DFT results

Task: estimate the rev-vdW-DF2 result for Si in place of one Ti atom 0.2 Å below the TiN(100) surface.
Answer: height of Si above the clean surface's top atoms -0.18 Å, displacement of Si from the lattice site 0.01 Å, distance from Si to the nearest N 1.84 Å, Bader charge of Si 2.56 e and largest displacement of a host atom 0.14 Å